amorphous Ga-Zn-O with Ga:Zn = 1:5, Zn atom (bonded to 4 O at 1.95 to 2.00 Å), defect-free quenched configuration #6 by r2SCAN (remark: such values missed their lab check; a learned potential made the glass) => ⁶⁷Zn quadrupolar coupling constant C_Q 16.2 MHz, η (EFG) 0.24